First-principles data

When ZrAu3 (Pmmn) (r2SCAN structure, axes a < c < b) is calculated with hybrid DFT (HSE06), the average Fermi velocity is 6.40 ×10⁵ m/s.